Computed values

formula & symmetry & functional & average distance from Y to its 9 nearest neighbors [Å] & average distance from Sc to its 9 nearest neighbors [Å] \\
\hline
ScY$_{3}$Si$_{6}$N$_{8}$O$_{6}$ & No. 8 & DFT-PBEsol & 2.534 & 2.463 \\